Computed values

We ran CCSD(T)//ωB97X-D3(BJ) on gaseous OsO2Cl2 (name: dichlorodioxoosmium) (remark: not checked against measurements) and found that its VIE is 9.93 eV, its adiabatic ionization energy (AIE) is 9.72 eV, its EA_vert is 2.20 eV, its adiabatic electron affinity (AEA) is 2.77 eV and its vertical electron detachment energy of the anion is 2.88 eV. We ran ωB97M-V//ωB97X-D3(BJ) on gaseous TiCl2(NEt2) (name: dichloro(diethylamido)titanium) (remark: not checked against measurements) and found that its VIE is 7.83 eV, its adiabatic ionization potential with rearrangement of the cation is 7.43 eV, its EA_vert is 0.79 eV, its adiabatic electron affinity (AEA) is 1.36 eV and its vertical electron detachment energy of the anion is 1.78 eV. We ran ωB97M-V//ωB97X-D3(BJ) on gaseous SnCp2 (name: bis(cyclopentadienyl)tin) (remark: not checked against measurements) and found that its VIE is 7.94 eV, its adiabatic ionization potential with rearrangement of the cation is 7.24 eV, its EA_ad (rearranged anion structure) is 0.36 eV and its anion vertical detachment energy (after anion rearrangement) is 1.56 eV. When gaseous SnMe3(CH2SiMe3) (name: trimethyl(trimethylsilylmethyl)tin) is calculated with ωB97M-V//ωB97X-D3(BJ) (remark: not checked against measurements), the VIE is 9.09 eV and the adiabatic ionization energy (AIE) is 8.28 eV. We ran PBE0-D3(BJ)//ωB97X-D3(BJ) on gaseous ReI (name: rhenium monoiodide) (remark: not checked against measurements; a ground state's spin is unsure) and found that its VIE is 7.57 eV, its adiabatic ionization energy (AIE) is 7.43 eV and its adiabatic electron affinity (AEA) is 1.75 eV. We ran r2SCAN-D4//ωB97X-D3(BJ) on gaseous AsHF (name: fluorohydridoarsenic) (remark: not checked against measurements) and found that its VIE is 9.48 eV, its adiabatic ionization energy (AIE) is 9.41 eV, its EA_vert is 1.02 eV, its adiabatic electron affinity (AEA) is 1.13 eV and its vertical electron detachment energy of the anion is 1.20 eV. We ran r2SCAN-D4//ωB97X-D3(BJ) on gaseous LaO (name: lanthanum monoxide) (remark: not checked against measurements) and found that its VIE is 5.35 eV, its adiabatic ionization energy (AIE) is 5.22 eV and its EA_vert is 0.83 eV. When gaseous SiF4(NMe3) (name: tetrafluoro(trimethylamine)silicon) is calculated with ωB97M-V//ωB97X-D3(BJ) (remark: not checked against measurements), the VIE is 11.17 eV and the adiabatic IE to a weakly bound cationic complex of fragments is 8.11 eV. We ran r2SCAN-D4//ωB97X-D3(BJ) on gaseous AlH2(NEt2) (name: (diethylamido)dihydridoaluminium) (remark: this method's mean absolute error is over its lab check's limit) and found that its VIE is 8.15 eV. When gaseous InHBr2 (name: dibromohydridoindium) is calculated with r2SCAN-D4//ωB97X-D3(BJ) (remark: not checked against measurements), the VIE is 10.06 eV, the adiabatic ionization energy (AIE) is 9.69 eV, the EA_vert is 0.61 eV, the adiabatic electron affinity (AEA) is 1.88 eV and the vertical electron detachment energy of the anion is 2.76 eV. We ran ωB97M-V//ωB97X-D3(BJ) on gaseous AlMe3(SMe2) (name: (dimethyl sulfide)trimethylaluminium) (remark: not checked against measurements) and found that its VIE is 8.99 eV, its adiabatic ionization energy (AIE) is 7.96 eV and its adiabatic EA with the anion optimized to a complex of weakly interacting fragments is 0.29 eV. When gaseous NbO(NH2)2 (name: diamidooxoniobium) is calculated with B2GP-PLYP-D3(BJ)//ωB97X-D3(BJ) (remark: not checked against measurements), the VIE is 7.17 eV, the adiabatic ionization energy (AIE) is 6.90 eV, the EA_vert is 0.53 eV, the adiabatic electron affinity (AEA) is 0.64 eV and the vertical electron detachment energy of the anion is 0.61 eV. We ran r2SCAN-D4//ωB97X-D3(BJ) on gaseous NiO(OH) (name: hydroxooxonickel) (remark: not checked against measurements) and found that its VIE is 10.46 eV, its EA_vert is 2.68 eV, its adiabatic electron affinity (AEA) is 2.72 eV and its vertical electron detachment energy of the anion is 2.79 eV. We ran PBE0-D3(BJ)//ωB97X-D3(BJ) on gaseous Bi(SiH3)3 (name: tris(silyl)bismuth) (remark: not checked against measurements) and found that its VIE is 8.67 eV, its adiabatic ionization energy (AIE) is 7.82 eV, its adiabatic electron affinity (AEA) is 0.49 eV and its vertical electron detachment energy of the anion is 1.49 eV. We ran PBE0-D3(BJ)//ωB97X-D3(BJ) on gaseous MnH(CO)3 (name: tricarbonylhydridomanganese) (remark: not checked against measurements; a ground state's spin is unsure) and found that its VIE is 7.61 eV, its adiabatic ionization energy (AIE) is 7.27 eV, its EA_vert is 1.29 eV and its adiabatic electron affinity (AEA) is 1.68 eV. When gaseous Sn(OtBu)3 (name: tris(tert-butoxo)tin) is calculated with B2GP-PLYP-D3(BJ)//ωB97X-D3(BJ) (remark: not checked against measurements), the VIE is 7.62 eV, the adiabatic ionization energy (AIE) is 6.75 eV, the EA_vert is 2.13 eV, the adiabatic electron affinity (AEA) is 2.96 eV and the vertical electron detachment energy of the anion is 3.42 eV.